Compound	Space group	Theory	Workfunction [eV]
(112) Nd3Pt8Ga3 surface	C2/m	DFT-r2SCAN	4.1
(001) Ti5ON4 surface	Immm	DFT-r2SCAN	2.2